Al1 Mg1 (space group R-3m) (+1.5% uniaxial strain along [1-100]) was studied in PBE+D3(BJ), where its density of states within about 0.2 eV of the Fermi energy equals 0.410 states/eV per atom and its average Fermi velocity equals 11.79 10⁵ m/s.
Within vdW-DF-C09, Li1 Mg7 (space group P-6m2) is found to have a density of states within about 0.2 eV of the Fermi energy of 0.385 states/eV per atom.
C2 N3 Nb3 Zr2 (space group R3m) (+2% biaxial strain in the (11-20) plane) was studied in DFT-r2SCAN, where its density of states within about 0.2 eV of the Fermi energy equals 0.349 states/eV per atom, its energy difference ΔE with respect to the unstrained lattice equals 15.44 meV/atom and its mean biaxial stress (tension positive) equals 10.62 GPa.
Co1 Ir1 (space group R-3m) was studied in TPSS, where its density of states within about 0.2 eV of the Fermi energy equals 1.314 states/eV per atom, its average Fermi velocity equals 4.164 10⁵ m/s, its DOS spin polarization near EF equals -9.41 % and its largest local spin magnetic moment μ_spin equals 1.369 μ_B.
Within DFT-PBE, Ag4 Cd2 Mg1 Sn1 (space group R-3m) (-1.5% uniaxial strain along [0001]) is found to have a density of states within about 0.2 eV of the Fermi energy of 0.269 states/eV per atom, an energy difference ΔE with respect to the unstrained lattice of 1.412 meV/atom and a σ (uniaxial, tension positive) of -1.205 GPa.
Within DFT-PBEsol, TiCrC2 (space group R-3m) (+1.5% biaxial strain in the (0001) plane, other dimensions held) is found to have a density of states within about 0.2 eV of the Fermi energy of 0.538 states/eV per atom, an average Fermi velocity of 2.683 10⁵ m/s and a mean biaxial stress (tension positive) of 10.44 GPa.
ordered TaAs₀.₅P₀.₅ (space group P-6m2) was studied in DFT-PBE, where its density of states within about 0.2 eV of the Fermi energy equals 0.147 states/eV per atom.
Within DFT-PBE, a nanosheet of vanadium diselenide (remark: doubtful) is found to have a density of states within about 0.2 eV of the Fermi energy of 0.496 states/eV per atom, a DOS spin polarization near EF of -11.59 % and a largest local spin magnetic moment μ_spin of 0.685 μ_B.